Computed values

Formula & Symmetry & System & Theory & Remark & Result \\
\hline
K4ZnPAs & R3m & - & DFT (PBE) & doubtful & reciprocal of the direction-averaged inverse hole effective mass 2.267 m₀ \\
BaSc₂Si₂O₈ & P3̄ & - & DFT (PBEsol) & - & reciprocal of the direction-averaged inverse hole effective mass 5.673 m₀ \\
NaAg7O4 & R-3m & - & mBJ & - & reciprocal of the direction-averaged inverse hole effective mass 0.821 m₀ \\
BiAl₃O₆ & R3 & - & DFT (PBE) & - & reciprocal of the direction-averaged inverse hole effective mass 1.908 m₀; polycrystalline shear modulus in the Voigt-Reuss-Hill approximation 86.56 GPa; isotropic Young's modulus in the Voigt–Reuss–Hill (VRH) scheme 222.4 GPa; second-order elastic constant C11 333.2 GPa; second-order elastic constant C12 138.2 GPa \\
Mg2Cd3Zn3O8 & P3m1 & +2.4% biaxial strain in the (11-20) plane & DFT (PBEsol) & doubtful: the gap is so narrow that the bands may be inverted & reciprocal of the direction-averaged inverse hole effective mass 0.454 m₀ \\
SnSi₇C₈ & P3m1 & - & DFT-LDA & - & reciprocal of the direction-averaged inverse hole effective mass 0.625 m₀ \\
aluminum monoselenide (AlSe) & - & ultrathin sheet, uniaxial strain of -0.75% parallel to the shortest primitive vector & DFT (PBEsol) & - & reciprocal of the direction-averaged inverse hole effective mass 0.763 m₀; strain energy per atom 0.455 meV atom⁻¹; 2D uniaxial stress σ (positive in tension) -0.334 N/m \\
InGa₃Al₂As₆ & C2 & - & DFT-LDA & - & reciprocal of the direction-averaged inverse hole effective mass 0.060 m₀ \\